Simulation summary

## Zn solute at the Σ5(210)[001] STGB in fcc Ir, solute on the most highly compressed Ir site, 0.83 nm² of boundary per solute atom
r2SCAN meta-GGA results
remark: this method missed its lab check
segregation energy from a substitutional site in bulk Ir (negative if bound): -0.13 eV